Calculated properties

* bare W(100) surface, one impact of a neutral 25 eV He atom, incident along the normal, on a line that passes 0.77 Å from W at the top and 1.23 Å from W 1.5 Å below the top, slab at 0 K, depths below the host's highest atom, negative above it: r²SCAN molecular dynamics (remark: one trajectory, not a mean) potential energy gain after 37.8 fs 0.70 eV, potential energy gain after 79.7 fs 2.13 eV